Calculated properties

| Crystal | Space group | System | Functional | Result |
|---|---|---|---|---|
| Cd2SSe | R3m | +1% biaxial strain in the (0001) plane | Stillinger-Weber (force field) | elastic strain energy 2.024 meV/atom; half-trace of the in-plane stress tensor (compression negative) 1.218 GPa |
| W | - | biaxially strained by -0.75% in the (110) plane | GFN1-xTB (tight binding) | elastic strain energy 3.540 meV/atom; half-trace of the in-plane stress tensor (compression negative) -4.531 GPa |
| Fe3Ni2 | C2/m | uniaxial strain ∥ [001]: -1.5% | SevenNet-0 (machine-learned potential) | elastic strain energy 1.821 meV/atom; uniaxial stress σ (positive in tension) -3.509 GPa |
| Al4PAs3 | Pmm2 | -0.8% biaxial strain in the (001) plane | PBEsol+D3(BJ) | elastic strain energy 0.970 meV/atom; half-trace of the in-plane stress tensor (compression negative) -0.906 GPa |
| SnSi5C6 | P3m1 | +2% uniaxial strain along [0001] | PET-OMat-S (machine-learned potential) | elastic strain energy 6.283 meV/atom; uniaxial stress σ (positive in tension) 8.388 GPa |
| Ni2Cu3 | C2/m | uniaxial strain ∥ [100]: -3% | GGA-PBEsol | elastic strain energy 8.799 meV/atom; uniaxial stress σ (positive in tension) -8.620 GPa |
| CaCu5-type NdPt5 | - | uniaxial [0001] strain of +2%, laterally clamped | SevenNet-l3i5 (machine-learned potential) | elastic strain energy 7.257 meV/atom; uniaxial stress σ (positive in tension) 5.982 GPa |
| Bi3Te2Se | P3m1 | uniaxial strain ∥ [1-100]: -4.5% | PET-OMAD-S+D3(BJ) (machine-learned potential) | elastic strain energy 5.583 meV/atom; uniaxial stress σ (positive in tension) -1.200 GPa |